When L12 AlZr3 is calculated with r²SCAN, the density is 5.95 g/cm³, the cohesive energy is 5.48 eV/atom and the states at Fermi level is 0.682 per eV per atom. Measurements on AlZr3 (Pm-3m) find a density of 5.971 g/cm³ (X-ray density).
When a (0 0 1) slab of MoSi2-type CuHf2 is calculated with r²SCAN, the adsorption energy of whole H2O in r2SCAN is -0.81 eV.
When a (1 0 3) slab of GeLaNi2Sb (P4/nmm, #129) (spin polarisation off) is calculated with r²SCAN, the surface energy is 1.2 J/m².
When a (1 0 0) slab of CuAu-type GaInP2 is calculated with band alignment in G0W0 (on r2SCAN's bands) (remark: from the mean of two faces 0.3 eV apart), the ionisation energy by G0W0 is 5.97 eV and the electron affinity by G0W0 at the most stable face is 4.08 eV.